First-principles data

One impact of a neutral 50 eV Ar atom on F-Si(100)(2×1) with one Si-F bond on each dimer atom (perpendicular incidence, target point 0.1 Å from the highest Si, line 0.59 Å from F lying 1.5 Å above the top and 0.10 Å from Si lying at the top, substrate at 0 K, snapshot at the projectile's force maximum) was studied in r²SCAN molecular dynamics (remark: one trajectory, not a mean), where its net force on the projectile equals 40.7 eV/Å, its distance between the projectile and the nearest F atom equals 1.38 angstrom, its vertical distance of the projectile below the host's top atom (negative above it) equals -2.37 angstrom and its E_kin,proj equals 25.59 eV. The band of the antisymmetric N-H stretch of weakly hydrogen-bonded NH2 bonded to Si (one mode per cell) at the reacting site after the step N-H* + HfCl4 → N-HfCl3* + HCl on amorphous Si₃N₄ with 4.3 NH₂/nm² and 4.3 NH/nm² (cell area 1.2 nm²) was studied in PBEsol (remark: not checked against measurements; one small patch, and a learned potential made the glass; the product may have lower forms; rough, from few k-points), where its infrared band strength per cell, summed over the two in-plane axes equals 110 km/mol. interstitial H in the near-interface region of the HfO₂/In-terminated InAs(001) system (6.2 Å into the InAs from interface 1, the upper cation-terminated (001) face of InAs against HfO2, bonded to 1 As at charge +1, bonded to 1 In at charge -1) was studied in HSE06 (remark: one site in one model; one charge is only metastable; its depth differs with its charge; this method missed its lab check), where its (0/-1) charge transition level above the a-HfO₂ VBM equals 3.11 eV and its EC − Et (0/-1, a-HfO₂) equals 2.45 eV. Within r²SCAN-D4//ωB97X-D3(BJ), the gas-phase dissociative electron attachment e⁻ + V(NtBu)I3 → V(NtBu)I2 + I⁻ (remark: not checked against measurements; the double hybrid and the other functionals disagree) is found to have a 0 K thermochemical threshold energy of -0.53 eV.